Calculated properties

interstitial O in the subsurface of Co/Si-terminated CoSi$_2$(110), oxygen overlayer of 9.9 atoms/nm² (8 per cell), most loosely bound atom at its most stable interstitial site within a depth of 2.15 Å, others left adsorbed; rev-vdW-DF2 (remark: metastable, as a structure with a displaced host atom lies lower); lowest of the three vibrational frequencies of O (host atoms fixed): 291 cm⁻¹; middle of three vibrational eigenfrequencies with only the O atom free to move: 546 cm⁻¹; ν$_{max}$(O) (highest of 3 modes, fixed host): 773 cm⁻¹